Simulation summary

La2Pd3Ga4Ge [P-4m2] by r2SCAN → nearest-neighbour Pd–Ga distance 2.47 Å, nearest-neighbour Ga–Ge distance 2.60 Å, nearest-neighbour La–Ga distance 3.32 Å
Tl2CoNp3O12 [No. 2] by r2SCAN+U → nearest-neighbour Co–O distance 1.83 Å, nearest-neighbour Np–O distance 1.86 Å, nearest-neighbour Tl–O distance 2.68 Å
Na2ErYS4 [No. 10] by r2SCAN → nearest-neighbour Er–S distance 2.72 Å, nearest-neighbour Y–S distance 2.74 Å, nearest-neighbour Na–S distance 2.90 Å
Sr5Ge2P6 [No. 55] by r2SCAN+rVV10 → nearest-neighbour Ge–P distance 2.32 Å, nearest-neighbour Sr–P distance 3.00 Å